Within r²SCAN+rVV10, MoF6 adsorbed on a full inhibitor layer of butanal (bound by butanal → C4H7O* + ½ H2; 5.6 per nm²) on clean TiN(100) (surface cell area 1.78 nm²) (remark: it binds more strongly between the inhibitors; the adsorbed precursor is ionized, so this holds only at about one per cell) is found to have a closest F···H contact, F of the molecule to H of an inhibitor of 2.38 Å, a z(Mo, precursor) − z(top heavy atom, undisturbed layer) of 0.4 Å and a net Bader charge on the adsorbed molecule of -0.73 e.
Within r²SCAN+rVV10, MoOF4 adsorbed on a full inhibitor layer of acetylacetone (enol) (bound by Hacac → C5H7O2* + ½ H2; 3.3 per nm²) on clean Mo(110) (surface cell area 1.54 nm²) (remark: the adsorbed precursor is ionized, so this holds only at about one per cell) is found to have a closest F···H contact, F of the molecule to H of an inhibitor of 2.22 Å, a z(Mo, precursor) − z(top heavy atom, undisturbed layer) of 2.5 Å and a net Bader charge on the adsorbed molecule of -0.75 e.